Computed values

With DFT-r2SCAN, we obtain for scandium on the hafnium site (Sc_Hf) in polar orthorhombic hafnium dioxide in Pca21, No. 29 (lowest formation energy configuration for each q) (remark: not checked against measurements) a lowest diagonal component of the elastic dipole tensor in its principal axes, for charge state -1 and a Fermi level at the valence band edge (positive if it swells the crystal) of -0.8 eV, an intermediate principal value of the elastic dipole tensor (positive = expansive) for charge state -1, Fermi level at the VBM of 2.4 eV and a P1 in the -1 charge state for EF = Ev (elastic dipole principal values ordered P1 ≥ P2 ≥ P3, positive for dilatation of the crystal) of 2.8 eV.
Calculations on a chlorine–hydrogen defect pair (Cl_O–H_i) in monoclinic zirconium oxide in P21/c, No. 14 (lowest formation energy configuration for each q) with DFT-HSE06 (remark: not checked against measurements) yield a lowest diagonal component of the elastic dipole tensor in its principal axes, for charge state +2 and a Fermi level at the valence band edge (positive if it swells the crystal) of 2.5 eV, an intermediate principal value of the elastic dipole tensor (positive = expansive) for charge state +2, Fermi level at the VBM of 8.0 eV and a P1 in the +2 charge state for EF = Ev (elastic dipole principal values ordered P1 ≥ P2 ≥ P3, positive for dilatation of the crystal) of 22.4 eV.
With DFT-HSE06, we obtain for B on Si's site next to a vacancy of C in 4H-SiC in P63mc (in its lowest form at each charge) (remark: not checked against measurements) a lowest principal elastic dipole moment at charge 0 (positive sign: defect expands the lattice) of -22.2 eV, a middle principal value of the elastic dipole tensor Pij at q = 0 (positive = expands the crystal) of -6.6 eV and a largest principal value of the elastic dipole tensor in charge state 0 (positive for lattice expansion) of 0.1 eV.
With DFT-HSE06, we obtain for interstitial Au in C in Fd-3m (in the lowest form on its migration path) (remark: the same calculation in r2SCAN missed its lab check) a lowest diagonal component of the elastic dipole tensor in its principal axes, for charge state -1 and a Fermi level at the valence band edge (positive if it swells the crystal) of 57.5 eV, an intermediate principal value of the elastic dipole tensor (positive = expansive) for charge state -1, Fermi level at the VBM of 65.2 eV and a P1 in the -1 charge state for EF = Ev (elastic dipole principal values ordered P1 ≥ P2 ≥ P3, positive for dilatation of the crystal) of 100.7 eV.
Calculations on a substitutional manganese impurity (Mn_Ti) in hexagonal close-packed titanium with RPBE (remark: the same calculation in PBEsol missed its lab check) yield a lowest principal elastic dipole moment (positive sign: defect expands the lattice) of -2.7 eV, a second-largest principal component of the elastic dipole tensor (positive if the defect expands the lattice) of -2.7 eV and a largest principal value of the elastic dipole tensor (positive for lattice expansion) of -2.6 eV.
Calculations on a nickel interstitial defect (Ni_i) in monoclinic gallia (ground-state configuration along the migration path) with DFT-PBEsol (remark: a rival form or path lies close; the supercell may bias an open shell's anisotropy; not checked against measurements) yield a lowest diagonal component of the elastic dipole tensor in its principal axes, for charge state +1 and a Fermi level at the valence band edge (positive if it swells the crystal) of 5.6 eV, an intermediate principal value of the elastic dipole tensor (positive = expansive) for charge state +1, Fermi level at the VBM of 12.6 eV and a P1 in the +1 charge state for EF = Ev (elastic dipole principal values ordered P1 ≥ P2 ≥ P3, positive for dilatation of the crystal) of 14.2 eV.
With DFT-r2SCAN, we obtain for a hydrogen interstitial defect (H_i) in hexagonal gallium mononitride (lowest formation energy configuration for each q) (remark: not checked against measurements) a lowest diagonal component of the elastic dipole tensor in its principal axes, for charge state -1 and a Fermi level at the valence band edge (positive if it swells the crystal) of 2.5 eV, an intermediate principal value of the elastic dipole tensor (positive = expansive) for charge state -1, Fermi level at the VBM of 2.5 eV and a P1 in the -1 charge state for EF = Ev (elastic dipole principal values ordered P1 ≥ P2 ≥ P3, positive for dilatation of the crystal) of 9.1 eV.
With DFT-r2SCAN, we obtain for Br on O's site in α-Al2O3 in R-3c (in its lowest form at each charge) (remark: not checked against measurements) a lowest diagonal component of the elastic dipole tensor in its principal axes, for charge state +1 and a Fermi level at the valence band edge (positive if it swells the crystal) of 16.5 eV, an intermediate principal value of the elastic dipole tensor (positive = expansive) for charge state +1, Fermi level at the VBM of 23.8 eV and a P1 in the +1 charge state for EF = Ev (elastic dipole principal values ordered P1 ≥ P2 ≥ P3, positive for dilatation of the crystal) of 38.5 eV.